{"compound": "Dy₂(SO₃)₂(SO₄)·2H₂O", "space_group": "#15", "method": "hybrid DFT (HSE06)", "remark": "4f levels left out", "calculated electronic band gap [eV]": 6.8}
{"compound": "Zr2Ni2Cu2GaAl", "space_group": "P-4m2", "method": "DFT (r2SCAN)", "main component Vzz of the EFG tensor at Ni [×10²¹ V/m²]": 0.34, "EFG asymmetry parameter η at the Ni site": 0.94, "absolute value of eQV_zz/h at the nickel nucleus [MHz]": 1.35, "highest-frequency Ni NQR line [MHz]": 0.765, "main component Vzz of the EFG tensor at Cu [×10²¹ V/m²]": -0.37, "EFG asymmetry parameter η at the Cu site": 0.97}
{"compound": "LaIn₂Ge₂", "space_group": "#164", "method": "DFT (r2SCAN)", "λ at the reflectance dip [nm]": 430, "dip reflectance [%]": 51}
{"compound": "LiCuP3O9", "space_group": "P-1", "method": "DFT (r2SCAN)", "hull distance [meV atom⁻¹]": 11, "cohesive energy (E_coh) [eV/atom]": 5.09, "crystal density [g/cm3]": 3.02}
{"compound": "PbYIO6", "space_group": "P-31c", "method": "DFT (r2SCAN)", "effective mass of electrons [mₑ]": 0.73}
{"compound": "FeSn₂", "space_group": "#12", "method": "DFT (r2SCAN)", "remark": "metallic, and in good metals electrons carry most of the heat", "Pugh's ratio B/G": 2.40, "speed of sound (longitudinal) [km/s]": 3.44, "speed of sound (transverse waves) [km/s]": 1.78, "Debye velocity [km/s]": 2.00, "characteristic Debye temperature Θ [K]": 214, "theoretical minimum κL [W m⁻¹ K⁻¹]": 0.51}
{"compound": "Ca2BeSi2O7", "space_group": "P-421m", "method": "DFT (r2SCAN)", "effective mass of holes in the a–b plane [mₑ]": 3.0, "c-axis hole effective mass [mₑ]": 15}
{"compound": "ScCrPt₆", "space_group": "#123", "method": "DFT (r2SCAN)", "C11 [GPa]": 320, "C12 [GPa]": 184, "C13 [GPa]": 172, "C33 [GPa]": 327, "C44 [GPa]": 110, "C66 [GPa]": 123}
{"compound": "La2NiGa10", "space_group": "I4/mmm", "method": "DFT (r2SCAN)", "C11 [GPa]": 133, "C12 [GPa]": 55.7, "C13 [GPa]": 50.4, "C33 [GPa]": 154, "C44 [GPa]": 45.5, "C66 [GPa]": 43.6}
{"compound": "Eu₃Mn₂AmO₈", "space_group": "#38", "method": "r²SCAN+U", "europium 5d occupation number per atom": 1.0, "centroid of the occupied Eu 5d PDOS (EF = 0) [eV]": -4.16, "europium 4f occupation number per atom": 6.6, "centroid of the occupied Eu 4f PDOS (EF = 0) [eV]": -0.51, "manganese 3d occupation number per atom": 5.0, "centroid of the occupied Mn 3d PDOS (EF = 0) [eV]": -4.39}
{"compound": "LaIrAl", "space_group": "#57", "method": "DFT (r2SCAN)", "absolute value of eQV_zz/h at the aluminum nucleus [MHz]": 8.63, "highest-frequency Al NQR line [MHz]": 2.59}
{"compound": "GdCu2Si2", "space_group": "I4/mmm", "method": "DFT (r2SCAN)", "enthalpy of formation [eV/atom]": -0.6}
{"compound": "PtN₂Se₂", "space_group": "#12", "method": "r²SCAN+rVV10", "shear modulus [GPa]": 13.2, "elastic modulus (E) [GPa]": 33.0, "Poisson coefficient": 0.25, "crystal density [g/cm3]": 5.76, "hydrostatic bulk modulus [GPa]": 12.9, "elastic anisotropy (universal index)": 8.5}
{"compound": "La3ZnIn2", "space_group": "P-3m1", "method": "DFT (r2SCAN)", "DOS at the Fermi level [per eV per atom]": 0.89}
{"compound": "SiO₂", "space_group": "#179", "method": "DFT (r2SCAN)", "dNN(Si–O) [angstrom]": 1.60}
{"compound": "As₄Se₂S₃", "space_group": "#15", "method": "r²SCAN+rVV10", "centre of gravity of the occupied S 3p states with respect to the top of the valence band [eV]": -3.34}